First-principles data

Rb₃Tl₃CoBr₈ (space group R3̄m, #166) / r2SCAN+U+rVV10 / basal-plane hole effective mass: 2.9 m_e / hole effective mass along [001]: 0.99 m_e
Ca₅CdSe₆ (space group C2/m, #12) / r2SCAN+rVV10 / mh* (8° from a*): 1.1 m_e / hole mass mh (⊥ to that direction): 1.1 m_e
cadmium hydroxide fluoride (space group P2₁2₁2₁, #19) / r²SCAN / hole effective mass along [001]: 2.9 m_e / hole effective mass along b: 4.0 m_e / effective mass of holes in the a direction: 4.5 m_e
LiTlTcBr₆ (space group P3̄1c, #163) / r2SCAN+rVV10 / basal-plane hole effective mass: 0.75 m_e / hole effective mass along [001]: 0.55 m_e
Sr₂Ti₁₃O₂₂ (space group C2, #5) / r2SCAN+U / mh* (3° from a*): 7.9 m_e / hole effective mass along b: 12 m_e / valence-band hole effective mass at an angle of 3° to c: 16 m_e
CeOI (space group P4/nmm, #129) / r2SCAN+rVV10 / basal-plane hole effective mass: 11 m_e
hexagonal yttrium(III) phosphate (space group P6₂22, #180) / r²SCAN / basal-plane hole effective mass: 4.3 m_e / hole effective mass along [001]: 2.6 m_e
MgV₂O₄ (space group P1, #1) / r2SCAN+U / mh* (10° from a*): 5.2 m_e / effective mass of holes at 10° to the b-axis: 17 m_e